Q: What does r2SCAN give for BaCaNi3Ge2 [No. 51]?
A: The bulk modulus B is 64 GPa.